formula & case & method & remark & result \\
\hline
InGaZnO$_{4}$ in a low-density amorphous state at 5.24 g/cm³ & In atom (bonded to 5 O; 3.81 Å from the defect) at an O vacancy holding two H (charge +2; as one H on metal and a hydroxyl; the missing O was bonded to 2 In and 1 Ga; nearest metals Ga at 1.8 Å, In at 2.3 Å, In at 2.4 Å, Ga at 3.2 Å and In at 3.4 Å) & r2SCAN & such values missed their lab check, which had only other elements; a learned potential made the glass & quadrupole coupling C_Q of ¹¹⁵In 227 MHz; field-gradient asymmetry η 0.65 \\
amorphous In-Ga-Zn-O (In:Ga:Zn = 3:1:2) & In atom (bonded to 5 O at 2.16 to 2.36 Å), pristine, quenched model 2 & HSE06 on r2SCAN geometries & such values missed their lab check, which had only other elements; a learned potential made the glass & quadrupole coupling C_Q of ¹¹⁵In 129 MHz \\
am-In$_{2}$O$_{3}$ & In atom (neighbours O at 2.12, 2.17, 2.19 and 2.22 Å; H at 1.83 Å; nearest metal In at 3.13 Å; 1.83 Å from the defect) at an O vacancy holding one H (charge +1; as H on metal; the missing O was bonded to 3 In; nearest metals In at 2.1 Å, In at 2.3 Å, In at 3.1 Å, In at 3.7 Å and In at 3.9 Å) & HSE06 on r2SCAN geometries & such values missed their lab check, which had only other elements; a learned potential made the glass; includes a lasting rearrangement of the glass & quadrupole coupling C_Q of ¹¹⁵In 159 MHz; field-gradient asymmetry η 0.56 \\
amorphous In-Ga-Zn oxide (In:Ga:Zn = 5:1:3) & In atom (bonded to 5 O and 1 H; to 5 O without the defect; 2.30 Å from the defect) at an O vacancy holding two H (charge +2; as one H on metal and a hydroxyl; the missing O was bonded to 3 In and 1 Ga; nearest metals Ga at 1.8 Å, In at 2.3 Å, In at 2.3 Å, In at 2.3 Å and In at 3.5 Å) & HSE06 on r2SCAN geometries & such values missed their lab check, which had only other elements; a learned potential made the glass & quadrupole coupling C_Q of ¹¹⁵In -296 MHz \\